Mn₄Nb₂O₉ in P3̄c1, no. 165 was studied in B3LYP, where its computed minimum vertical gap between the valence and conduction bands equals 3.85 eV.